Computed values

r2SCAN predicts that K5SrCaP3 (potassium strontium calcium phosphide) in I-4m2 (remark: doubtful: the cell and its end members may not have kept one structure) has a K5Ca2P3–K5Sr2P3 mixing energy (I4/mmm endmembers as reference) of 5.998 meV atom⁻¹.